First-principles data

formula & system & theory & remark & result \\
\hline
Si(110):H with one Si–H bond per top-layer atom & reaction Si-H* + RuO4 → Si-(RuO4·H)*, surface cell area 1.25 nm², p = 10 Pa & transition-state theory on r2SCAN+rVV10 & this method missed its lab check on sticking probabilities; a lower path may exist; a lower, reacted state exists; an electron probably moves on adsorption & log10(net TOF / s⁻¹) at 150 °C, without competing reactions 2.5; log10(net TOF / s⁻¹) at 250 °C, without competing reactions 2.2; log10(net TOF / s⁻¹) at 350 °C, without competing reactions 2.1; log10(net TOF / s⁻¹) at 450 °C, without competing reactions 2.0 \\
β-Si3N4(0001) with 6.0 OH and 6.0 NH per nm², carrying the product of O-H* + Ru(EtCp)(dmpd) → O-Ru(EtCp)* + Hdmpd & reaction Ru(EtCp)* + H2 → RuH* + EtCpH, 1.50 nm² cell & r2SCAN+rVV10 & not checked against measurements; a lower path may exist; includes a rearrangement of the surface; the reference surface relaxed to a lower form; the slab has a lower form & reaction barrier from the adsorbed state 1.47 eV \\